1. PhSH adsorbed on 4H-SiC(0001), with one OH on each top Si atom, coverage 1.02 per nm², intact: RPBE-D3//r²SCAN+rVV10 (remark: not checked against measurements; an idealized termination) adsorption energy (negative if bound) -0.54 eV
2. Hdmap adsorbed on Ni(111), Hdmap: 1-dimethylamino-2-propanol: optB88-vdW//rev-vdW-DF2 (remark: the same calculation in rev-vdW-DF2 missed its lab check) adsorption energy E_ads (negative = bound) -1.25 eV, energy of formation from CH4(g), H2O(g), NH3(g) and H2(g) 3.23 eV
3. O2 adsorbed on the (010) surface of NiSi with mixed Ni/Si termination (lattice parameters b < a < c): rev-vdW-DF2 (remark: this method missed its lab check; some starts fell apart, so it may be short-lived) adsorption energy E_ads (negative = bound) -3.28 eV, ΔE_f [H2O(g)/H2(g) reference] 1.57 eV
4. H2 on Ir(111) with 2.5 preadsorbed MeCp ligands per nm², 1.61 nm² surface supercell: optB88-vdW//rev-vdW-DF2 (remark: the same calculation in rev-vdW-DF2 missed its lab check on clean surfaces) adsorption energy E_ads (negative = bound) -0.09 eV
5. SiMe3(NHSiMe3) adsorbed on fluorinated wurtzite ZnO(10-10), with 11.9 F per nm², undissociated, 0.50 molecules/nm²: r²SCAN+rVV10 (remark: not checked against measurements; the surface is metastable, as it has a lower form; a bond of the surface opens) adsorption energy (negative if bound) -1.63 eV
6. pyridine adsorbed on amorphous HfO2 with 6.7 OH per nm², undissociated, 0.84 molecules/nm²: HSE06-D3//r²SCAN+rVV10 (remark: not checked against measurements; one small patch, and a learned potential made the glass) adsorption energy (negative if bound) -1.48 eV
7. H2O adsorbed on α-cristobalite SiO2(101) with a mixed termination of 2.4 trimethylsiloxy and 2.4 OH nm⁻², undissociated, 0.61 molecules/nm²: CCSD(T)-corrected RPA+rSE//r²SCAN+rVV10 (remark: not checked against measurements; one of several forms of this termination) adsorption energy (negative if bound) -0.71 eV
8. Hf(OMe)4 adsorbed on diamond(100)-(2×1), with one H on each dimer atom, undissociated, 0.99 molecules/nm²: HSE06-D3//r²SCAN+rVV10 (remark: not checked against measurements; counts from the monomer, though the vapour can be largely dimers) adsorption energy (negative if bound) -0.58 eV
9. N2 on a clean germanium (100) surface, p(2×2) reconstruction with asymmetric (buckled) dimers, undissociated, 0.78 molecules/nm²: ωB97M-V//r²SCAN+rVV10 (remark: the same calculation in r2SCAN+rVV10 missed its lab check) adsorption energy (negative if bound) -0.18 eV
10. H2S adsorbate on the (110) face of fluorinated rutile GeO2, 5.6 terminal F/nm² and 5.6 bridging F/nm², undissociated, 0.93 molecules/nm²: rev-vdW-DF2//r²SCAN+rVV10 (remark: not checked against measurements; depends on the slab's thickness) adsorption energy (negative if bound) -0.36 eV
11. Al(CH3)F2/Ru(0001) adsorption system: r²SCAN+rVV10//rev-vdW-DF2 (remark: the same calculation in rev-vdW-DF2 missed its lab check; some starts fell apart, so it may be short-lived) adsorption energy E_ads (negative = bound) -1.83 eV, formation energy referenced to solid Al and gas-phase CH4, HF and H2 -3.86 eV
12. Ti(OiPr)4 adsorbed on bare β-Ga2O3(010), undissociated, 0.49 molecules/nm²: ωB97M-V//r²SCAN+rVV10 (remark: not checked against measurements; the surface is metastable, as it has a lower form) adsorption energy (negative if bound) -5.05 eV
13. Hf(NEtMe)4 adsorbed on β-Si3N4(0001) with 6.0 OH and 6.0 NH per nm², undissociated, 0.67 molecules/nm²: RPBE-D3//r²SCAN+rVV10 (remark: not checked against measurements; the surface is metastable, as it has a lower form; at best metastable, as a reacted form is lower in r2SCAN+rVV10) adsorption energy (negative if bound) -0.97 eV
14. PH3 adsorbed on the clean In0.5Ga0.5As(110) surface, undissociated, 0.69 molecules/nm²: ωB97M-V//r²SCAN+rVV10 (remark: the same calculation in r2SCAN+rVV10 missed its lab check; the alloy is an ordered stand-in) adsorption energy (negative if bound) -0.75 eV
15. adsorbed N2 on the Al-terminated γ-TiAl(110) surface: r²SCAN+rVV10//rev-vdW-DF2 (remark: the same calculation in rev-vdW-DF2 missed its lab check; the slab's lower magnetic state isn't used) adsorption energy E_ads (negative = bound) -1.24 eV, ΔE_f [NH3(g)/H2(g) reference] 0.75 eV
16. W(NtBu)2(NMe2)2 adsorbed on Si0.5Ge0.5(100)-(2×1), with one H on each dimer atom, undissociated, 0.41 molecules/nm²: r²SCAN+rVV10 (remark: not checked against measurements; one random arrangement of the alloy) adsorption energy (negative if bound) -0.71 eV
17. CH3NH2 adsorbed on Si-terminated C54-TiSi2(111): r²SCAN+rVV10//rev-vdW-DF2 (remark: the same calculation in rev-vdW-DF2 missed its lab check) adsorption energy E_ads (negative = bound) -0.93 eV, formation energy w.r.t. CH4(g) + NH3(g) + H2(g) 0.21 eV
18. Si-terminated HfSi(210) slab with HfBr3 adsorbed (bulk axes b < c < a): RPBE//rev-vdW-DF2 (remark: the same calculation in rev-vdW-DF2 missed its lab check) adsorption energy E_ads (negative = bound) -2.55 eV, formation energy relative to Hf(s), HBr(g) and H2(g) -5.29 eV
19. Co(acac)3/Cu(111) (bare surface), undissociated, 0.67 molecules/nm²: rev-vdW-DF2 (remark: the same calculation in r2SCAN+rVV10 missed its lab check; partly dissociated, with a bond stretched by over 18%) adsorption energy (negative if bound) -1.13 eV
20. AlMe2Cl adsorbed on fluorinated bixbyite Y2O3(111), with 9.3 F per nm², undissociated, 0.52 molecules/nm²: RPBE-D3//r²SCAN+rVV10 (remark: not checked against measurements; one of several forms of this termination; counts from the monomer, though the vapour can be largely dimers) adsorption energy (negative if bound) -2.05 eV
21. acetylacetone (enol) adsorbed on fluorinated monoclinic ZrO2(-111), with 18.0 F per nm², undissociated, 0.75 molecules/nm²: HSE06-D3//r²SCAN+rVV10 (remark: not checked against measurements; the surface is metastable, as it has a lower form; a bond of the surface opens) adsorption energy (negative if bound) -1.46 eV
22. NO on a tetragonal MoSi2(110) surface terminated by both Mo and Si atoms: r²SCAN+rVV10//rev-vdW-DF2 (remark: the same calculation in rev-vdW-DF2 missed its lab check; some starts fell apart, so it may be short-lived) adsorption energy E_ads (negative = bound) -3.27 eV, formation energy w.r.t. NH3(g) + H2O(g) + H2(g) 1.19 eV
23. atomic O adsorbed on bare α-Al2O3(0001), coverage 0.73 per nm²: RPBE-D3//r²SCAN+rVV10 (remark: not checked against measurements) adsorption energy (negative if bound) -2.05 eV, E_ads (vs. ½ O2) 0.85 eV
24. CO adsorbed on Rh(111): optB88-vdW//rev-vdW-DF2 (remark: the same calculation in rev-vdW-DF2 missed its lab check) adsorption energy E_ads (negative = bound) -2.00 eV, formation energy w.r.t. CH4(g) + H2O(g) + H2(g) 0.63 eV